Simulation summary

## Sc$_{10}$Sn$_3$Sb$_3$ (space group P-62m, hexagonal), neutral point defect Sc$_{Sn}$, 32-atom cell, from the pure elements
PET-OMat-S (machine-learned potential) results
formation enthalpy: 3.0 eV